We ran DFT-HSE06 on Si on Y's site in cubic Y2O3 (Ia-3) (charge 0, spin 1/2, on the Y site with 6 O at a mean 2.28 Å, about C1 symmetry, nucleus: Y with 6 O at 2.20 to 2.65 Å, with the most spin) (remark: hardly checked against measurements for such a metal; this charge is never the stable one; the orbital term is left out, and may be large; the isotropic part lacks core polarization) and found that its isotropic part of the ⁸⁹Y hyperfine tensor is -79.8 MHz and its A_dip(⁸⁹Y) (A∥ = A_iso + 2A_dip) is -4.23 MHz.

When a nearest-neighbor B_{Al}–Y_{Al} pair in wurtzite aluminum nitride (charge -1, spin 1/2, about Cs symmetry, nucleus: Y with 5 N at 2.16 to 2.62 Å, part of the defect, 3.17 Å from the atom with the most spin) is calculated with PBEsol on HSE06 geometries (remark: the isotropic part lacks core polarization), the isotropic part of the ⁸⁹Y hyperfine tensor is -20.2 MHz and the A_dip(⁸⁹Y) (A∥ = A_iso + 2A_dip) is -0.70 MHz.